First-principles data

alpha-aluminum oxide [No. 167], Sb_Al center, charge -1, spin 1/2, about C3 symmetry, nucleus: Al with 6 O at 1.90 to 1.94 Å, 3.13 Å from the atom with the most spin by r2SCAN on HSE06 geometries → ²⁷Al quadrupolar coupling constant 1.77 MHz, net unpaired spin inside the atomic Voronoi polyhedron -0.001 electrons